DFT results

Calculations on Cu$_{3}$F$_{8}$Ge (C222, No. 21) with r2SCAN+U yield a density of states at the Fermi level of 0.45 per eV per atom. With r2SCAN+rVV10, we obtain for Cu2MnSnTeSe3 (Cm) a tin 5p occupation number per atom of 2.1, a tellurium 5s occupation number per atom of 1.8, an occupied Te 5s band centre relative to the VBM of -11.71 eV, a tellurium 5p occupation number per atom of 4.6, an occupied Te 5p band centre relative to the VBM of -3.16 eV and a selenium 4p occupation number per atom of 4.8. Calculations on CuMo$_{2}$O$_{8}$Zn (P1, No. 1) with r2SCAN+U yield a ⟨q$_{Bader}$⟩(Cu) of 1.38 e, a ⟨q$_{Bader}$⟩(Zn) of 1.45 e, a ⟨q$_{Bader}$⟩(Mo) of 2.79 e and a ⟨q$_{Bader}$⟩(O) of -1.05 e. With r2SCAN meta-GGA, we obtain for Cu$_{2}$IrZn (P4/mmm, No. 123) an elastic constant C$_{11}$ of 245 GPa, an elastic constant C$_{12}$ of 191 GPa, an elastic constant C$_{13}$ of 165 GPa, an elastic constant C$_{33}$ of 253 GPa, an elastic constant C$_{44}$ of 112 GPa and an elastic constant C$_{66}$ of 118 GPa.